K2(OH)Br (P21/m), Se on Br's site by HSE06 hybrid DFT => (+3/+2) level relative to the valence band maximum 0.73 eV, (+3/+2) level's depth below the conduction band minimum 4.44 eV, (+2/0) level relative to the valence band maximum 1.29 eV, (+2/0) level's depth below the conduction band minimum 3.88 eV, (0/-1) level relative to the valence band maximum 2.52 eV, (0/-1) level's depth below the conduction band minimum 2.65 eV
NdSeF (001) surface (P4/nmm), Se-terminated, with Nd beneath, from the bulk band edges by r2SCAN meta-GGA (remark: 4f levels left out) => EA 5.01 eV
K4B10O15(OH)4 (C2/c), (110) surface, ending in half a plane of O over H, O (out of B2O5), B (out of KB2OH), O (out of 3 O), half a plane of B, 2 O (out of 3 O), KBOH (out of KB2OH), B2O4 (out of B2O5), BH, B, half a plane of O and K2BO3, from the bulk band edges by HSE06 hybrid DFT => EA 1.47 eV
K₂Be(SeO₄)₂·2H₂O (110) surface (P2₁/c), terminated by OH (out of O₃H₃), with H (out of SeH), O (out of O₂H), OH (out of O₂H), Se (out of SeH), O₂H₂ (out of O₃H₃) and 2 O beneath, from the bulk band edges by r2SCAN meta-GGA => EA 2.91 eV
Ag₂BeGeS₄ (I4̄), H interstitial (Hᵢ), growth conditions giving the lowest defect formation energy by r²SCAN with HSE06 band edges => defect formation enthalpy with the Fermi energy at midgap 1.61 eV
Ba₂SrAs₄ (Fdd2), P-for-As substitution (P_As), 16b (0.08 0 0.01), allowed μi giving the lowest defect E_form by r²SCAN+rVV10 with HSE06 band edges => defect formation enthalpy with the Fermi energy at midgap 0.11 eV
BaLaAuTeSe₂ (Cmcm), H interstitial (Hᵢ) by r²SCAN+rVV10 with HSE06 band edges => (+1/-1) level relative to the valence band maximum 0.87 eV, (+1/-1) level's depth below the conduction band minimum 0.89 eV
Zr₅P₂S₄ (R3̄m) by r²SCAN+rVV10 => calculated band gap energy Eg of the free-standing monolayer 0.00 eV